Crystal & Case & Method & Remark & Result \\
\hline
oxygen-vacancy–nitrogen complex near the interface of an amorphous SiO$_{2}$ film on amorphous InGaZnO$_{4}$ & at a depth of 0.3 Å in amorphous SiO$_{2}$ from interface 1 & TASK & one site in one model; a metastable level in HSE06; the passivant doesn't stay bonded at the defect; the defect moves or rebonds away from this site; a nearby site is lower; a lower state of another sort isn't counted; includes a wider rearrangement of the stack; an unsure charge correction; its depth differs with its charge; the same calculation in HSE06 missed its lab check & thermodynamic transition level ε(+5/+4) relative to the valence band maximum of amorphous InGaZnO$_{4}$ 1.46 eV \\
oxygen-vacancy–nitrogen complex near the interface of an amorphous Al$_{2}$O$_{3}$ film on amorphous InGaZnO$_{4}$ & at a depth of 1.5 Å in amorphous InGaZnO$_{4}$ from interface 1 & HISS & one site in one model; the passivant doesn't stay bonded at the defect; the defect moves or rebonds away from this site; a nearby site is lower; a lower state of another sort isn't counted; includes a wider rearrangement of the stack; its depth differs with its charge; the same calculation in HSE06 missed its lab check & thermodynamic transition level ε(+5/+4) relative to the valence band maximum of amorphous InGaZnO$_{4}$ 2.06 eV \\
oxygen-vacancy–sulfur complex near the interface of an amorphous HfO$_{2}$ film on amorphous InGaZnO$_{4}$ & at a depth of 5.7 Å in amorphous HfO$_{2}$ from interface 1 & TASK & one site in one model; a metastable level in HSE06; the defect moves or rebonds away from this site; includes a wider rearrangement of the stack; the same calculation in HSE06 missed its lab check & thermodynamic transition level ε(+1/0) relative to the valence band maximum of amorphous InGaZnO$_{4}$ 1.24 eV \\